Relaxed structures from a DFT study of the gas-phase ligand exchange MoHCp(CO)3 + Zn(C2H5)2 → Mo(C2H5)Cp(CO)3 + ZnH(C2H5)

They can include metastable forms and fragments. Learned potentials proposed many of the starting structures.

A free molecule (10 C, 10 H, 1 Mo and 3 O atoms, singlet), relaxed in ωB97X-D3(BJ):
24
pbc="F F F"
Mo 0.435 0.011 -0.398
C -1.304 -0.803 0.881
H -0.99 -0.613 1.92
H -2.139 -0.113 0.678
C -1.804 -2.242 0.764
H -2.64 -2.423 1.463
H -1.022 -2.978 1.003
H -2.174 -2.476 -0.246
C 1.967 1.708 -0.113
H 3.036 1.549 -0.252
C 1.257 1.593 1.119
H 1.682 1.315 2.083
C -0.099 1.934 0.871
H -0.9 1.93 1.609
C -0.244 2.249 -0.507
H -1.165 2.559 -0.999
C 1.037 2.115 -1.12
H 1.27 2.32 -2.164
C 1.139 -1.548 0.606
O 1.566 -2.407 1.235
C -0.955 -0.633 -1.658
O -1.784 -0.943 -2.387
C 1.582 -0.818 -1.792
O 2.251 -1.286 -2.599

The reactants' complex (12 C, 16 H, 1 Mo, 3 O and 1 Zn atoms, singlet), relaxed in ωB97X-D3(BJ):
33
pbc="F F F"
Mo -0.314 -1.744 0.27
C 0.392 -0.745 2.278
H 1.437 -0.729 2.587
C -0.266 0.258 1.515
H 0.191 1.18 1.157
C -1.623 -0.133 1.335
H -2.383 0.437 0.804
C -1.809 -1.385 1.992
H -2.746 -1.933 2.071
C -0.556 -1.763 2.575
H -0.367 -2.656 3.17
C 1.502 -2.353 -0.253
O 2.567 -2.662 -0.543
C -1.379 -1.75 -1.403
O -2 -1.718 -2.366
C -0.678 -3.696 0.127
O -0.891 -4.82 0.05
H 0.418 -0.851 -0.983
Zn 0.474 1.327 -1.533
C -1.399 1.895 -1.708
H -2.074 1.036 -1.553
H -1.563 2.201 -2.757
C -1.797 3.053 -0.777
H -1.679 2.792 0.29
H -1.176 3.949 -0.949
H -2.848 3.363 -0.912
C 2.428 1.141 -1.453
H 2.881 2 -1.98
H 2.719 0.25 -2.039
C 3.017 1.037 -0.039
H 2.793 1.931 0.569
H 4.116 0.923 -0.046
H 2.613 0.167 0.506
